DFT results

At the LAK on r2SCAN geometries level, a Zn atom (bonded to 4 O at 1.92 to 1.98 Å) (the higher in coupling of 2 such) in In-Zn-O in the amorphous phase (In:Zn at. ratio 1:5) (no defects, quench #3) (remark: such values missed their lab check; a learned potential made the glass) shows a nuclear quadrupole coupling constant C_Q of ⁶⁷Zn of 13.3 MHz.
At the r2SCAN meta-GGA level, a Zn atom (bonded to 4 O; 3.85 Å from the defect) at interstitial H (charge +1; as a hydroxyl; nearest metals Zn at 2.4 Å, Zn at 2.4 Å, Zn at 2.5 Å, Zn at 2.5 Å and Zn at 2.7 Å) in Ga-Zn-O in the amorphous phase (Ga:Zn at. ratio 1:5) (remark: such values missed their lab check; a learned potential made the glass) shows a nuclear quadrupole coupling constant C_Q of ⁶⁷Zn of -6.7 MHz and an asymmetry parameter η of the electric field gradient tensor of 0.81.